Crystal; Space group; System; Theory; Remark; Result
Ti3Pt2PdZn2Al; #38; -; SevenNet-l3i5 (machine-learned potential); without LO-TO splitting; maximum zone-center phonon frequency (no LO-TO splitting) 306 1/cm
ZrHfAlC; P-3m1; -; GGA-PBEsol; -; E_f -0.72 eV atom⁻¹
intermetallic Cu2Al3; #164; -; optB88-vdW; -; density of states N(E) averaged over approximately E_F ± 0.2 eV 0.251 states/eV per atom
intermetallic Rh2CuAl3; #123; -; GGA-PBEsol; -; K_0 181 GPa
magnesium zinc oxide MgZn2O3; #119; (001) in-plane biaxial strain of +1%; LDA; -; volume per atom 11.4 Å³/atom
BeSiSb2; I-42d; -; HSE; -; orientationally averaged effective hole mass (harmonic average) 0.179 m_0
SrCaRu2Ge2; P4mm; -; HSE; doubtful: it includes the strain energy of another functional's geometry; E_f -0.59 eV atom⁻¹
intermetallic HfZr2Cu; #123; -; r2SCAN+SOC; -; "density of states N(E) averaged over approximately E_F ± 0.2 eV 0.739 states/eV per atom; mean magnitude of the group velocity on the Fermi surface 2.784 10⁵ m/s"